Calculated properties

At2Br [C2, No. 5], sheet, 2-layer slab by rVV10 → electron band mass 0.66 mₑ
TiCu2 [P6/mmm, No. 191] by optB86b-vdW → density of states within about 0.2 eV of the Fermi energy 0.752 states/eV per atom, average Fermi velocity 3.926 10⁵ m/s
Pd2In3 [P-3m1], Re substituting for Pd, 1 in 12 by GGA-PBEsol (remark: doubtful) → density of states within about 0.4 eV of the Fermi energy 0.347 states/eV per atom
Hf3In4(110) surface [P4/mbm, No. 127], 14.3 Å thin film by HSE12 (remark: doubtful: it includes the strain energy of another functional's geometry) → surface energy 1.14 J m⁻²
SnGe3 [I-42d], neutral Ge vacancy (next to 2 Ge and 2 Sn), 32-atom cell by r2SCAN+SOC → density of states within about 0.4 eV of the Fermi energy 0.186 states/eV per atom
Al2GeSe(110) surface [I-42d, No. 122], 8.1 Å thin film by GGA-PBEsol → calculated electronic band gap 0.70 eV
BaTiO3(001) surface [C2/c, No. 15], 5.9 Å thin film by HSE → calculated direct gap Eg,dir 5.008 eV; vs experimental value: bulk BaTiO3 (tetragonal, P4mm): smallest direct gap = 3.13 eV (single crystal, 298 K, from k^2 extrapolation, optical absorption edge)
TiTa2VSi8 [C2, No. 5] by GGA-PBEsol → density of states within about 0.4 eV of the Fermi energy 0.472 states/eV per atom